DFT results

With B3LYP-D4/C-PCM, we obtain for the first transition state in the aqueous cleavage of the Si-Si bond of SiF-Si at a corner of a ten-atom cage cut from silicon and capped with H, as on a (111) face (a cluster model of silicon) by OH⁻ (3 further explicit waters, etchant at 1 mol/L, associative path; at this point: Si-O forms) a r(Si–Si_leaving) of 2.345 Å, an abs(ν$_{imag}$) of 56 cm⁻¹, a Si-O distance (forming bond) of 3.028 Å and an angle between the incoming and leaving groups at the reaction center of 78 °.
Calculations on the etch step NF3(g) → F (on 1 Hf) + NF2 (on 1 Hf) (NF3 breaking its N-F bond) on clean ($\bar{1}$11)-oriented slab of monoclinic HfO$_2$ (1.31 nm² cell) with rev-vdW-DF2//r2SCAN+rVV10 (remark: not checked against measurements) yield an activation energy from the adsorbed state of 0.20 eV, an apparent activation barrier relative to the separated reactants of -0.13 eV, an E$_a$,rev of 0.45 eV and an overall barrier (largest rise from any state to a later one) of 0.20 eV.
Calculations on an In atom (neighbours O at 2.07, 2.09, 2.18 and 2.26 Å; H at 2.33 Å; nearest metal Zn at 2.84 Å; 1.97 Å from the defect) at an O vacancy holding one H (charge 0; as H on metal; the missing O was bonded to 2 In and 1 Zn; nearest metals In at 2.0 Å, In at 2.0 Å, Zn at 3.0 Å, Zn at 3.3 Å and In at 3.7 Å) in non-crystalline In-Zn oxide of metal composition In:Zn = 2:1 with HSE06 on r2SCAN geometries (remark: not checked against measurements; a learned potential made the glass; it may ionize in a larger cell; this method's Ga and In couplings were 30 to 70% too small in two measured radicals; the isotropic part lacks core polarization; this form is never the stable one in HSE06) yield an isotropic part of the ¹¹⁵In hyperfine tensor of 370 MHz, a ¹¹⁵In hyperfine interaction along the principal axis of weakest coupling of 352 MHz, an intermediate-magnitude principal value of the ¹¹⁵In hyperfine tensor of 354 MHz and a ¹¹⁵In hyperfine coupling tensor principal component (largest in magnitude) of 403 MHz.
Calculations on an O atom (bonded to 4 In; 3.57 Å from the defect) at an O vacancy (charge +2; the missing O was bonded to 4 In; nearest metals In at 1.9 Å, In at 2.3 Å, In at 2.6 Å, In at 2.8 Å and In at 3.0 Å) in amorphous In$_2$O$_3$ (a-In$_2$O$_3$) with LAK on r2SCAN geometries (remark: such values missed their lab check; a learned potential made the glass) yield a ¹⁷O quadrupole coupling constant (C_Q) of 2.26 MHz.
With B2GP-PLYP-D3(BJ)//ωB97X-D3(BJ), we obtain for the gas-phase dissociative ionization e⁻ + Mg(EtCp) → Mg + EtCp⁺ + 2 e⁻ (remark: not checked against measurements; a ground state's spin is unsure) a thermochemical reaction threshold ΔE(0 K) of 9.70 eV.
With rev-vdW-DF2, we obtain for substitutional defect Si_S in an unsupported 1T-HfS$_2$ sheet one monolayer thick (remark: depends on the cell's size; one charge is never the lowest in HSE06 (negative U); such values missed their lab check) a trap level E$_t$ − E$_v$ (0/1+) of 1.27 eV, a trap depth E$_c$ − E$_t$ (0/1+) of -0.05 eV and a (+1/0) charge transition level relative to the vacuum level of -5.25 eV.
Calculations on the reaction C=C + HF → C(F)-CH of one molecule with one C=C bond in a-C:H with a hydrogen content of 36 at.% (simulation cell C$_{96}$H$_{54}$) (at one 1.37 Å bond picked for a low product, with the attacked C bonded to 1 H and 2 C, and the double bond's other C to 3 C at angles of 108° and 127° to the bond) with r2SCAN+rVV10 (remark: this method missed its lab check on reaction energies; the glass is a bond-switching model) yield a ΔG$_r$ (T = 25 °C, p$_i$ = 1 bar for every gas) of -0.75 eV, a ΔG$_r$ (T = 400 °C, p$_i$ = 1 bar for every gas) of -0.13 eV and a ΔG$_r$ (T = 900 °C, p$_i$ = 1 bar for every gas) of 0.68 eV.
With r2SCAN + Boltzmann transport, we obtain for Al-terminated θ-CuAl2(110) under a thin melt-quenched TiN layer (layer of 44 atoms per nm², mean of 2 samples, cut with its top layer 1.35 Å above the next (Al) layer, termination variant 1, 163 Å² surface cell) (remark: this method missed its lab check on pure metals; a learned potential made the layer; so thin a layer can crystallize, which makes the result depend on the cell) a drift-momentum loss fraction 1 − p on electron scattering (specular = 0) of 0.925, a dρ/d(1/t) per surface in the thick-film limit, averaged over transport directions of 12.11 μΩ cm nm, a thickness-normalized surface resistivity contribution, Δρ·t per surface, thick film, [001] current direction of 11.20 μΩ cm nm and a thickness-normalized surface resistivity contribution, Δρ·t per surface, thick film, [1$\bar{1}$0] current direction of 13.02 μΩ cm nm.
With r2SCAN+rVV10, we obtain for wurtzite AlN with Ca on 8.33% of the cation sites and Ti on 8.33% of the cation sites ((0001) film at +1% biaxial strain, one quasi-random Al40Ca4Ti4N48 cell) a mean BEC of Al perpendicular to c of 2.59 e, a mean transverse (Born) effective charge Z*$_T$ of Al for displacement and polarization along c of 2.75 e, a mean BEC of Ca perpendicular to c of 2.15 e, a mean transverse (Born) effective charge Z*$_T$ of Ca for displacement and polarization along c of 2.38 e, a mean BEC of Ti perpendicular to c of 3.45 e and a mean transverse (Born) effective charge Z*$_T$ of Ti for displacement and polarization along c of 3.92 e.
Calculations on AlClI adspecies on the Al termination of CuAl$_2$(001) (theta phase) with optB88-vdW//rev-vdW-DF2 (remark: the same calculation in rev-vdW-DF2 missed its lab check) yield a formation energy referenced to solid Al and gas-phase HCl, HI and H$_2$ of -3.48 eV.
Calculations on the band of the symmetric Mo-O stretch of O bonded to Mo (one mode per cell) at the reacting site after the step Ge-H* + MoO2Cl2 → Ge-MoO2Cl* + HCl on H-terminated Ge(100)-(2×1) (one H per dimer atom) (1.3 nm² cell) with DFT (PBEsol) (remark: the product may have lower forms) yield an ω$_{harm}$ of 996 cm⁻¹.
With r2SCAN+rVV10, we obtain for lithium replacing indium in InP a Bader charge on Li for defect charge state q = -2 of 0.85 e.
Calculations on an O atom (bonded to 2 Ga and 1 Zn; 3.14 Å from the defect) at interstitial H (charge -1; as a hydroxyl; nearest metals Zn at 2.6 Å, Zn at 2.6 Å, In at 2.7 Å, Ga at 2.8 Å and Ga at 3.1 Å) in amorphous InGaZnO4 of low density (4.75 g/cm³) with DFT (r2SCAN) (remark: not checked against measurements; a learned potential made the glass; metals trap two of the electrons, and in HSE06 such forms are almost never as stable as charge +1; without the cell's charged background, about 0.2 eV higher per unit of positive charge; with the core hole its sign may differ) yield an O 1s binding energy shift without final-state effects, relative to the O average in the defect-free film of 0.15 eV and an O 1s BE shift (initial state only, same atom, defective minus pristine) of -0.38 eV.
Calculations on a freestanding NW (wire axis ∥ [100], D = 0.79 nm) of AlMo$_3$ in Pm$\bar{3}$n (16 atoms per repeat, as Al4Mo12, 300 K, current along the wire, by projection on atomic spheres) with DFT (r2SCAN) (remark: magnetic here, unlike the bulk, perhaps spuriously; another spin state competes) yield a relative contribution of under-coordinated atoms to the ballistic conductance of 89.0 %.
Calculations on rammelsbergite (NiAs$_2$) (r2SCAN structure, axes c < a < b) with r2SCAN with spin–orbit coupling yield a Sharvin conductance per unit area through the (001) plane of 0.468 ×10¹⁵ S/m², a Sharvin conductance per unit area through the (100) plane of 0.401 ×10¹⁵ S/m², a Sharvin conductance per unit area through the (010) plane of 0.420 ×10¹⁵ S/m², a Sharvin conductance per unit area through the (110) plane of 0.414 ×10¹⁵ S/m², a Sharvin conductance per unit area through the (101) plane of 0.476 ×10¹⁵ S/m² and a Sharvin conductance per unit area through the (011) plane of 0.463 ×10¹⁵ S/m².
Calculations on the gas-phase ion-pair formation e⁻ + Si(vinyl)Cl → SiCl⁺ + C2H3⁻ + e⁻ with PBE0-D3(BJ)//ωB97X-D3(BJ) (remark: not checked against measurements) yield a thermochemical reaction threshold ΔE(0 K) of 10.43 eV.